Simulation summary

optB88-vdW run on F18Li6SiSn2 (P3, No. 143) (remark: doubtful: it includes the strain energy of another functional's geometry) finished: mixing energy relative to Li2SnF6 and Li2SiF6 in the P321 structure = 6.956 meV atom⁻¹